Calculated properties

At the r²SCAN level, O bound to the Si vacancy in RuSi (ruthenium monosilicide) (Pm-3m) (remark: not checked against measurements) shows a log10 of the vacancies per host atom needed to trap half of the O (100 °C) of -14.5, a log10 of the vacancies per host atom needed to trap half of the O (400 °C) of -8.0 and a log10 of the vacancies per host atom needed to trap half of the O (800 °C) of -5.0.